First-principles data

Q: What does DFT (r2SCAN) give for Ir2SnTe (space group P-6m2)?
A: The bulk elastic modulus is 166 GPa.